Simulation summary

Within RPBE, Cr migration along the hcp Ru (10-12)[1-210] symmetric tilt GB (remark: the same calculation in r2SCAN missed its lab check; may depend on the cell's width) is found to have a chromium interstitial or interstitialcy migration barrier in the [10-1-1] direction of 2.42 eV.